| formula | symmetry | system | functional | remark | mean density of states in a window of roughly ±0.2 eV centred on EF [states/eV per atom] |
|---|---|---|---|---|---|
| RhPtO4 | Cmmm, #65 | (010) slab, 12.8 Å slab | DFT-PBEsol | - | 0.604 |
| ordered Ba0.75Sr0.25 | Fm-3m, #225 | (110) slab, 10.3 Å slab | PBE+D3(BJ) | - | 1.353 |
| Ti2CO | R-3m, #166 | (10-10) slab, 4.3 Å slab | DFT-PBE | - | 0.680 |
| TiNiS2 | Imm2 | - | DFT-r2SCAN | doubtful | 0.298 |